DFT results

[r2SCAN meta-GGA] Sc2HfP (space group Cmcm, #63): real dielectric function ε1(633 nm) = 5.5, imaginary part of the dielectric function at 633 nm = 20
[r2SCAN meta-GGA] Tb2PtAl6Si4 (space group R-3m): real dielectric function ε1(633 nm) = 7.1, imaginary part of the dielectric function at 633 nm = 25
[r2SCAN meta-GGA] YMgPd5As2 (space group P4/mmm, #123): real dielectric function ε1(633 nm) = -8.3, imaginary part of the dielectric function at 633 nm = 18
[r2SCAN meta-GGA] YbIrSn (space group P-62m, #189): real dielectric function ε1(633 nm) = -0.96, imaginary part of the dielectric function at 633 nm = 18
[r2SCAN meta-GGA] CaNiSi2 (space group R-3m): real dielectric function ε1(633 nm) = 0.52, imaginary part of the dielectric function at 633 nm = 11
[r2SCAN meta-GGA] BaRhZn4 (space group Pmma, #51): real dielectric function ε1(633 nm) = -7.8, imaginary part of the dielectric function at 633 nm = 13
[r2SCAN meta-GGA] LaGdO2 (space group R-3m, #166): real dielectric function ε1(633 nm) = -9.3, imaginary part of the dielectric function at 633 nm = 6.9
[r2SCAN meta-GGA] SrCa2Mg2 (space group P4/mbm, #127): real dielectric function ε1(633 nm) = -6.9, imaginary part of the dielectric function at 633 nm = 8.3
[r2SCAN meta-GGA] Rh6In2Sn3B2 (space group P-62m, #189): real dielectric function ε1(633 nm) = -0.96, imaginary part of the dielectric function at 633 nm = 18
[r2SCAN meta-GGA] HfTaFeCo (space group F-43m, #216): real dielectric function ε1(633 nm) = 8.3, imaginary part of the dielectric function at 633 nm = 23
[r2SCAN meta-GGA] Ta4Ru5In (space group P4/mmm, #123): real dielectric function ε1(633 nm) = 15, imaginary part of the dielectric function at 633 nm = 19
[r2SCAN meta-GGA] La2RhAgC (space group P4/mmm): real dielectric function ε1(633 nm) = -1.9, imaginary part of the dielectric function at 633 nm = 18
[r2SCAN meta-GGA] ThMgGe2 (space group I4/mmm, #139): real dielectric function ε1(633 nm) = 8.8, imaginary part of the dielectric function at 633 nm = 22
[r2SCAN meta-GGA] LaTaNbIr2 (space group I-4m2, #119): real dielectric function ε1(633 nm) = 7.7, imaginary part of the dielectric function at 633 nm = 23
[r2SCAN meta-GGA] Mg5NiCu4 (space group P4/mmm, #123): real dielectric function ε1(633 nm) = -15, imaginary part of the dielectric function at 633 nm = 19
[r2SCAN meta-GGA] Ce2WMoN6 (space group P21/c, #14): real dielectric function ε1(633 nm) = 9.0, imaginary part of the dielectric function at 633 nm = 13